Computed values

compound; symmetry; system; functional; remark; result
YScAlInN4; Cm; point defect C_N (next to 2 Al, 1 In, 1 Sc and 2 Y), 1 out of 16; r2SCAN; -; "calculated widest DOS gap near the Fermi level EF 0.776 eV; calculated energy gap between occupied and unoccupied states 0.602 eV"
CaMg2AsP; Cmmm; -; r2SCAN; doubtful; orientationally averaged effective hole mass (harmonic average) 0.441 m₀